Computed values

AuAg<sub>2</sub>Sn intermetallic (I-4m2), (100)-oriented surface, slab thickness = 8.6 Å; HISS; calculated bandgap energy: 0.0 eV
CuIrS<sub>2</sub> (copper iridium sulfide), (11-20) film, around 14 Å in thickness, indices relative to the ordered structure's axes, outermost Ir exchanged for Rh; HSE; calculated bandgap energy: 1.0 eV
Sn<sub>3</sub>Te<sub>2</sub>S<sub>2</sub> (P-1); GGA-PBEsol; calculated bandgap energy: 0.0 eV
CsTlZn<sub>2</sub>Sb<sub>2</sub> (cesium thallium zinc antimonide) (P-3m1), (11-20)-oriented surface, slab thickness = 11.3 Å; LDA; calculated bandgap energy: 0.5 eV